Mg₅Ta₄O₁₅ [P1] / DFT (r2SCAN) / mean atomic volume: 10.9 Å³/atom
NiTc₂O₈ [P-3], element: Li / r2SCANh / mean lithium binding energy at interstitial sites: 2.65 eV / average Li insertion potential vs. Li metal: 2.65 V / relative volume change on filling with lithium: -11.2 % / number of Li atoms inserted per formula unit: 1 / calculated bandgap of the Li-filled structure: 0.00 eV
PbZn₂₆Te₂₇ [F-43m] / r2SCAN+rVV10 / E_form: -0.50 eV per atom
BiReO₅ [P-1] / r2SCAN+rVV10 / E_form: -1.63 eV per atom
SrCaCoAlO₅ [P2₁2₁2₁] / DFT (r2SCAN) / maximum local moment m_max: 2.72 Bohr magnetons / net magnetization: 0.00 T
h-magnesium monoxide, copper interstitial (Cuᵢ) / the study of a defect (r2SCAN, against HSE06's band edges, with one trapped carrier's self-interaction removed) / mid-gap defect formation energy in the most favourable chemical-potential limit: 3.66 eV / interstitial incorporation energy of copper from its elemental phase, with the Fermi level at the centre of the band gap: 3.66 eV
LaCuTe2 [Pnma] / r2SCAN+rVV10 / calculated smallest valence-to-conduction band separation at the same k-point: 0.64 eV
KCo₂Ge₂ [I4/mmm] / DFT (r2SCAN) / mean atomic volume: 19.4 Å³/atom
zinc germanium dinitride (ZnGeN₂) [P3m1] / a calculation of effective masses (r2SCAN on HSE06's structure, without spin-orbit coupling) / absolute CBM offset between spin channels: 0.00 eV / interband spacing to the next-higher band at the electron band edge: 3.84 eV / smallest energy separation to the next band among states near the valence band maximum: 0.31 eV / lowest hole effective mass in any crystal direction: 0.56 m₀ / maximum eigenvalue of the hole effective-mass tensor: 1.87 m₀ / energy separation between the VBM and the opposite-spin valence band edge: 0.00 eV
CsSH [Pnna] / hybrid DFT (HSE06) / net magnetization: 0.00 Bohr magnetons per atom
Fe2GeB2 [Cmmm], (010) surface / DFT (r2SCAN) / surface energy per unit area: 0.43 J/m²
Pd₃GeSi₂ [P2₁/c] / DFT (r2SCAN) / mean atomic volume: 15.2 Å³/atom